Simulation summary

- gallium phosphide, (311) facet: r2SCAN (remark: may be polar) specific surface energy 1.14 J/m^2; vs measured: GaP (F-43m): surface energy = 2 J/m² (single crystal, (111) face, indentation bend fracture)
- PbF₂(110) [Fm3̄m]/ScNbO₄(110) [P2/c] heterointerface: r2SCAN+rVV10 with HSE06 band edges VBM of PbF₂ relative to ScNbO₄ 0.0400 eV, CBM of PbF₂ relative to ScNbO₄ 0.332 eV
- HgₓCd₁₋ₓTe (x = 0.25)/MgSe₁₋ₓTeₓ (x = 0.25) interface, coherently strained to (001)-oriented Zn₀.₅₆₂₅Cd₀.₄₃₇₅Te: HSE06 + spin-orbit coupling CBM of MgSe₀.₇₅Te₀.₂₅ relative to Hg₀.₂₅Cd₀.₇₅Te 0.853 eV, VBM of Hg₀.₂₅Cd₀.₇₅Te relative to MgSe₀.₇₅Te₀.₂₅ 1.16 eV, calculated energy gap of Hg₀.₂₅Cd₀.₇₅Te 0.750 eV, calculated energy gap of MgSe₀.₇₅Te₀.₂₅ 2.76 eV
- BiScHf2O8 in P2: PBEsol net magnetic moment μ 0.00 μB per atom
- CaCN₂(112̄0) [R3̄m] covered by NdMg₂(111) [Fd3̄m]: r2SCAN+rVV10 with HSE06 band edges (remark: this method failed a lab check: a barrier's change between two metals on one substrate; 4f levels left out) n-type Schottky barrier height 1.60 eV, p-type Schottky barrier height 3.25 eV
- Cd(0001) [P6₃/mmc] on AlSb(111)B [F4̄3m], coincidence cell 2: r2SCAN+rVV10 (remark: this method failed a lab check: work of separation) work of interfacial separation 0.899 J/m^2
- BaSrTi₂O₆(100) [I4mm] [perovskite (110)]/AlInAs₂(112) [P4̄m2] [zincblende (110)] heterointerface: r2SCAN+rVV10 with HSE06 band edges VBM of BaSrTi₂O₆ relative to AlInAs₂ -3.24 eV, CBM of BaSrTi₂O₆ relative to AlInAs₂ -1.33 eV
- YPa2C3 in I41/amd: r2SCAN ρ_calc 9.80 g/cm^3, cohesive energy 7.18 eV per atom, DOS(EF) 0.49 per eV per atom
- ScS(100) [Fm3̄m] on Ta₂Se₃(101̄) [P2₁/m]: r2SCAN+rVV10 work of interfacial separation 0.684 J/m^2, minimum distance across the interface d_min 2.61 Å, contact potential difference Φ(ScS) − Φ(Ta₂Se₃) -1.75 eV
- Ir(001) deposited on Al₂O₃(112̄0) (corundum structure): r2SCAN+rVV10 (remark: this method failed a lab check: a work of adhesion's change between two substrates) work of separation (WoS) 1.96 J/m^2, min(W_sep, 2γ_metal) 1.96 J/m^2, contact angle (CA) 117 °
- Nb(110) deposited on HfO₂(001) (baddeleyite structure): r2SCAN+rVV10 (remark: this method failed a lab check: a work of adhesion's change between two substrates) work of separation (WoS) 2.32 J/m^2, min(W_sep, 2γ_metal) 2.32 J/m^2, contact angle (CA) 93.7 °
- ZnS(111)A [F4̄3m] covered by Sb(0001) [R3̄m], coincidence cell 2: r2SCAN+rVV10 with HSE06 band edges (remark: this method failed a lab check: a barrier's change between two metals on one substrate) n-type Schottky barrier height 2.09 eV, p-type Schottky barrier height 1.31 eV
- NaF(100) [Fm3̄m] on ZnP₂(001) [P4₃2₁2]: r2SCAN+rVV10 work of interfacial separation 0.323 J/m^2, minimum distance across the interface d_min 2.04 Å, dipole-induced potential shift at the interface -1.53 eV
- ZnIn₂Se₄(100) [I4̄]/K₂MgH₄(001) [I4/mmm] heterointerface: r2SCAN+rVV10 with HSE06 band edges VBM of ZnIn₂Se₄ relative to K₂MgH₄ -1.68 eV, CBM of ZnIn₂Se₄ relative to K₂MgH₄ -4.47 eV
- CoSi/BeTe(001) metal-semiconductor junction: r2SCAN interfacial energy σ 2.04 J/m^2
- Al₂O₃(011̄2) [R3̄c]/CsO(011) [Immm] heterointerface, coincidence cell 2: r2SCAN+rVV10 with HSE06 band edges VBM of Al₂O₃ relative to CsO -5.45 eV, CBM of Al₂O₃ relative to CsO -0.485 eV
- Pb₂ZrTiO₆(110) [I4mm] [perovskite (100)] covered by W(110) [Im3̄m]: r2SCAN+rVV10 with HSE06 band edges (remark: this method failed a lab check: a barrier's change between two metals on one substrate) p-type Schottky barrier height 3.02 eV
- Pt(001) deposited on ZrSiO₄(100) (zircon type): r2SCAN+rVV10 interface spacing 1.88 Å
- Sc₆GaBi in P4/mmm: r2SCAN+rVV10 largest site-resolved magnetic moment 0.69 μB, magnetisation μ0M 0.35 T, spin polarization ratio at the Fermi energy (absolute value) 56 %, E(lowest non-FM order) − E(FM) 15 meV per magnetic atom
- BaF₂(110) [Fm3̄m] on LaYO₃(100) [Pnma], coincidence cell 2: r2SCAN+rVV10 work of interfacial separation 0.816 J/m^2, minimum distance across the interface d_min 2.29 Å, dipole-induced potential shift at the interface -2.61 eV
- F-43m GaAs(110) on Pnma Bi2S3(100): r2SCAN+rVV10 work of interfacial separation 0.443 J/m^2, minimum distance across the interface d_min 2.48 Å, dipole-induced potential shift at the interface 0.575 eV
- CuCrO₂(11̄02) [R3̄m] on BaZnOS(010) [Cmcm]: r2SCAN+rVV10 work of interfacial separation 1.18 J/m^2, minimum distance across the interface d_min 2.48 Å, dipole-induced potential shift at the interface 0.000267 eV
- In₀.₅₆₂₅Al₀.₂₅Ga₀.₁₈₇₅As/AlₓGa₁₋ₓSb (x = 0.0625) interface, coherently strained to (001)-oriented In₀.₆Ga₀.₄As: HSE06 + spin-orbit coupling CBM of Al₀.₀₆₂₅Ga₀.₉₃₇₅Sb relative to In₀.₅₆₂₅Al₀.₂₅Ga₀.₁₈₇₅As 0.666 eV, VBM of In₀.₅₆₂₅Al₀.₂₅Ga₀.₁₈₇₅As relative to Al₀.₀₆₂₅Ga₀.₉₃₇₅Sb -0.926 eV, calculated energy gap of In₀.₅₆₂₅Al₀.₂₅Ga₀.₁₈₇₅As 0.954 eV, calculated energy gap of Al₀.₀₆₂₅Ga₀.₉₃₇₅Sb 0.694 eV
- TbZn(110) [Pm3̄m] on Al₂O₃(011̄2) [R3̄c]: r2SCAN+rVV10 minimum distance across the interface d_min 2.23 Å, dipole-induced potential shift at the interface 0.433 eV
- TiO₂(101) [P4₂/mnm]/ZnSiO₃(100) [C2/c] heterointerface: r2SCAN+rVV10 with HSE06 band edges VBM of TiO₂ relative to ZnSiO₃ 1.43 eV, CBM of TiO₂ relative to ZnSiO₃ -0.748 eV
- Hf₃Si₂(100) [P4/mbm] on CaO(100) [Fm3̄m]: r2SCAN+rVV10 (remark: this method failed a lab check: work of separation) work of interfacial separation 1.25 J/m^2
- D022 tantalum trialuminide, partner: Mg(0001): r2SCAN+rVV10 Wad on Mg(0001) (r²SCAN+rVV10) 2.00 J/m^2, r2SCAN+rVV10 wetting ratio with Mg(0001) 1.41, interfacial energy γ with the magnesium (0001) surface calculated using r2SCAN+rVV10 0.71 J/m^2
- GaAs₁₋ₓSbₓ (x = 0.9375)/InₓAl₁₋ₓAs (x = 0.0625) interface, coherently strained to (110)-oriented InP: HSE06 + spin-orbit coupling CBM of In₀.₀₆₂₅Al₀.₉₃₇₅As relative to GaAs₀.₀₆₂₅Sb₀.₉₃₇₅ 0.0847 eV, VBM of GaAs₀.₀₆₂₅Sb₀.₉₃₇₅ relative to In₀.₀₆₂₅Al₀.₉₃₇₅As 1.28 eV, calculated energy gap of GaAs₀.₀₆₂₅Sb₀.₉₃₇₅ 0.428 eV, calculated energy gap of In₀.₀₆₂₅Al₀.₉₃₇₅As 1.80 eV
- Fm-3m Li2S(111) on R-3m TlBiS2(0001): r2SCAN+rVV10 work of interfacial separation 0.241 J/m^2, minimum distance across the interface d_min 2.80 Å, dipole-induced potential shift at the interface -0.504 eV
- Zr/GaP(100) metal-semiconductor junction: r2SCAN interfacial energy σ -1.84 J/m^2
- P-31c Ti6O(0001) on I-42d SiO2(101): r2SCAN+rVV10 with HSE06 band edges (remark: this method failed a lab check: a barrier's change between two metals on one substrate) n-type Schottky barrier height 2.49 eV, p-type Schottky barrier height 5.34 eV
- Fm-3m Al(111) on P-3m1 MgI2(0001): r2SCAN+rVV10 (remark: this method failed a lab check: work of separation) work of interfacial separation 0.253 J/m^2